| compound | space group | case | functional | result |
|---|---|---|---|---|
| Sn2ZrHf2Se10 | P-3m1 | biaxial ε∥ = +2%, (0001) plane | HSE06+D3 | cell volume per atom 27 Å^3/atom |
| NiCo3Yb2Si4 | C222 | - | BEEF-vdW | DOS near EF (about ±0.2 eV) 0.516 states/eV per atom |
| Fe5Co2Pt2Ni | P4mm | -1.2% biaxial strain in the (100) plane | PBEsol | cell volume per atom 12 Å^3/atom |
| AgCs2Fr3SbP | R3m | - | PET-MAD-S 1.6 (machine-learned potential) | bulk modulus B0 17 GPa |
| Ba4WSnO8 | P4/mmm | - | MACE-MPA-0 (machine-learned potential) | bulk modulus B0 92 GPa |
| InAuGeS4 | I-4 | - | WC | ΔHf -0.3 eV/atom |
| ordered Sn0.5Si2.5N4 | F-43m | - | GLLB-SC | theoretical energy gap 5.8 eV |
| AgCu2Al | P4/mmm | - | LAK | DOS near EF (about ±0.2 eV) 0.265 states/eV per atom; avg. Fermi velocity vF 11.36 10⁵ m/s |